First-principles data

With transition-state theory on CCSD(T)//PBE0-D3(BJ), we obtain for the gas-phase reaction AlHMe2 + H2O → AlHMe(OH) + CH4 (remark: not checked against measurements; the reactants first form a complex; the barrier from the reactants' complex may be much higher) a log10 of the reaction frequency per molecule (s⁻¹) in 100 Pa of co-reactant at 200 °C of 3.0, a log10 of the reaction frequency per molecule (s⁻¹) in 100 Pa of co-reactant at 300 °C of 2.9 and a log10 of the reaction frequency per molecule (s⁻¹) in 100 Pa of co-reactant at 400 °C of 2.9.
With transition-state theory on PBE0-D3(BJ), we obtain for the gas-phase reaction SnMe4 + H2S → SnMe3(SH) + CH4 (remark: not checked against measurements; the barrier from the reactants' complex may be much higher) a log10 of the reaction frequency per molecule (s⁻¹) in 100 Pa of co-reactant at 200 °C of -11.4, a log10 of the reaction frequency per molecule (s⁻¹) in 100 Pa of co-reactant at 300 °C of -8.8 and a log10 of the reaction frequency per molecule (s⁻¹) in 100 Pa of co-reactant at 400 °C of -6.9.
Calculations on the gas-phase reaction RuCp(allyl)(CO) + H2 → RuCpH(CO) + propene with transition-state theory on r²SCAN-D4//PBE0-D3(BJ) (remark: not checked against measurements; oxidative addition wasn't searched) yield a log10 of the reaction frequency per molecule (s⁻¹) in 100 Pa of co-reactant at 200 °C of -14.3, a log10 of the reaction frequency per molecule (s⁻¹) in 100 Pa of co-reactant at 300 °C of -11.0 and a log10 of the reaction frequency per molecule (s⁻¹) in 100 Pa of co-reactant at 400 °C of -8.7.
With transition-state theory on PBE0-D3(BJ), we obtain for the gas-phase reaction MoCp(allyl)(CO)2 + H2 → Mo(allyl)H(CO)2 + CpH (remark: not checked against measurements; the saddle lies below the separated products; oxidative addition wasn't searched) a log10 of the reaction frequency per molecule (s⁻¹) in 100 Pa of co-reactant at 200 °C of -19.8, a log10 of the reaction frequency per molecule (s⁻¹) in 100 Pa of co-reactant at 300 °C of -15.5 and a log10 of the reaction frequency per molecule (s⁻¹) in 100 Pa of co-reactant at 400 °C of -12.5.
Calculations on the gas-phase reaction TiCp2Cl2 + HF → TiCp2FCl + HCl with transition-state theory on ωB97M(2)//PBE0-D3(BJ) (remark: not checked against measurements; the barrier from the reactants' complex may be much higher) yield a log10 of the reaction frequency per molecule (s⁻¹) in 100 Pa of co-reactant at 200 °C of -2.3, a log10 of the reaction frequency per molecule (s⁻¹) in 100 Pa of co-reactant at 300 °C of -1.5 and a log10 of the reaction frequency per molecule (s⁻¹) in 100 Pa of co-reactant at 400 °C of -0.8.
Calculations on the gas-phase reaction Ir(allyl)(chd) + NH3 → Ir(NH2)(chd) + propene (chd: 1,3-cyclohexadiene) with transition-state theory on CCSD(T)//PBE0-D3(BJ) (remark: not checked against measurements; the barrier from the reactants' complex may be much higher) yield a log10 of the reaction frequency per molecule (s⁻¹) in 100 Pa of co-reactant at 200 °C of -5.7, a log10 of the reaction frequency per molecule (s⁻¹) in 100 Pa of co-reactant at 300 °C of -4.4 and a log10 of the reaction frequency per molecule (s⁻¹) in 100 Pa of co-reactant at 400 °C of -3.4.
With transition-state theory on ωB97M(2)//PBE0-D3(BJ), we obtain for the gas-phase reaction Ni(dmap)2 + H2 → NiH(dmap) + Hdmap (dmap: 1-dimethylamino-2-propoxo) (remark: not checked against measurements; the saddle lies below the separated products; far from the other functionals; a ground state's spin is unsure; the products need a change of spin; oxidative addition wasn't searched) a log10 of the reaction frequency per molecule (s⁻¹) in 100 Pa of co-reactant at 200 °C of -13.7, a log10 of the reaction frequency per molecule (s⁻¹) in 100 Pa of co-reactant at 300 °C of -10.6 and a log10 of the reaction frequency per molecule (s⁻¹) in 100 Pa of co-reactant at 400 °C of -8.4.
With transition-state theory on ωB97M-V, we obtain for the gas-phase reaction TeI2 + NH3 → TeI(NH2) + HI (remark: not checked against measurements; the saddle lies below the separated products; the barrier from the reactants' complex may be much higher) a log10 of the reaction frequency per molecule (s⁻¹) in 100 Pa of co-reactant at 200 °C of -6.0, a log10 of the reaction frequency per molecule (s⁻¹) in 100 Pa of co-reactant at 300 °C of -4.6 and a log10 of the reaction frequency per molecule (s⁻¹) in 100 Pa of co-reactant at 400 °C of -3.5.
Calculations on the gas-phase reaction TiCp(OMe)3 + H2 → TiH(OMe)3 + CpH with transition-state theory on r²SCAN-D4//PBE0-D3(BJ) (remark: not checked against measurements) yield a log10 of the reaction frequency per molecule (s⁻¹) in 100 Pa of co-reactant at 200 °C of -16.0, a log10 of the reaction frequency per molecule (s⁻¹) in 100 Pa of co-reactant at 300 °C of -12.5 and a log10 of the reaction frequency per molecule (s⁻¹) in 100 Pa of co-reactant at 400 °C of -10.1.
With transition-state theory on CCSD(T)//PBE0-D3(BJ), we obtain for the gas-phase reaction TiCp2Cl2 + HF → TiCpFCl2 + CpH (remark: not checked against measurements; the barrier from the reactants' complex may be much higher) a log10 of the reaction frequency per molecule (s⁻¹) in 100 Pa of co-reactant at 200 °C of -13.6, a log10 of the reaction frequency per molecule (s⁻¹) in 100 Pa of co-reactant at 300 °C of -10.8 and a log10 of the reaction frequency per molecule (s⁻¹) in 100 Pa of co-reactant at 400 °C of -8.7.
With transition-state theory on ωB97M(2)//PBE0-D3(BJ), we obtain for the gas-phase reaction MoOBr3 + SiH4 → Mo(O)HBr2 + SiH3Br (remark: not checked against measurements) a log10 of the reaction frequency per molecule (s⁻¹) in 100 Pa of co-reactant at 200 °C of -4.3, a log10 of the reaction frequency per molecule (s⁻¹) in 100 Pa of co-reactant at 300 °C of -3.2 and a log10 of the reaction frequency per molecule (s⁻¹) in 100 Pa of co-reactant at 400 °C of -2.3.
Calculations on the gas-phase reaction SnI4 + NH3 → SnI3(NH2) + HI with transition-state theory on ωB97M(2)//ωB97M-V (remark: not checked against measurements; the saddle lies below the separated products; the barrier from the reactants' complex may be much higher) yield a log10 of the reaction frequency per molecule (s⁻¹) in 100 Pa of co-reactant at 200 °C of -6.3, a log10 of the reaction frequency per molecule (s⁻¹) in 100 Pa of co-reactant at 300 °C of -4.6 and a log10 of the reaction frequency per molecule (s⁻¹) in 100 Pa of co-reactant at 400 °C of -3.4.
Calculations on the gas-phase reaction GaMe2Cl + HF → GaMe2F + HCl with transition-state theory on r²SCAN-D4//PBE0-D3(BJ) (remark: not checked against measurements; the saddle lies below the separated products; the reactants first form a complex; the barrier from the reactants' complex may be much higher) yield a log10 of the reaction frequency per molecule (s⁻¹) in 100 Pa of co-reactant at 200 °C of 4.6, a log10 of the reaction frequency per molecule (s⁻¹) in 100 Pa of co-reactant at 300 °C of 4.3 and a log10 of the reaction frequency per molecule (s⁻¹) in 100 Pa of co-reactant at 400 °C of 4.1.
With transition-state theory on ωB97M-V//PBE0-D3(BJ), we obtain for the gas-phase reaction SiH3(NSi2H6) + H2O → SiH3(OH) + disilazane (NSi2H6: disilylamido) (remark: not checked against measurements; the barrier from the reactants' complex may be much higher) a log10 of the reaction frequency per molecule (s⁻¹) in 100 Pa of co-reactant at 200 °C of -9.6, a log10 of the reaction frequency per molecule (s⁻¹) in 100 Pa of co-reactant at 300 °C of -7.4 and a log10 of the reaction frequency per molecule (s⁻¹) in 100 Pa of co-reactant at 400 °C of -5.9.
With transition-state theory on ωB97M(2)//PBE0-D3(BJ), we obtain for the gas-phase reaction InBr3 + H2S → InBr2(SH) + HBr (remark: not checked against measurements; the saddle lies below the separated products; the barrier from the reactants' complex may be much higher) a log10 of the reaction frequency per molecule (s⁻¹) in 100 Pa of co-reactant at 200 °C of 0.2, a log10 of the reaction frequency per molecule (s⁻¹) in 100 Pa of co-reactant at 300 °C of 0.7 and a log10 of the reaction frequency per molecule (s⁻¹) in 100 Pa of co-reactant at 400 °C of 1.0.
With transition-state theory on r²SCAN-D4//PBE0-D3(BJ), we obtain for the gas-phase reaction Ru(EtCp)2 + NH3 → Ru(EtCp)(NH2) + EtCpH (remark: not checked against measurements; the saddle lies below the separated products; the barrier from the reactants' complex may be much higher) a log10 of the reaction frequency per molecule (s⁻¹) in 100 Pa of co-reactant at 200 °C of -21.1, a log10 of the reaction frequency per molecule (s⁻¹) in 100 Pa of co-reactant at 300 °C of -15.6 and a log10 of the reaction frequency per molecule (s⁻¹) in 100 Pa of co-reactant at 400 °C of -12.4.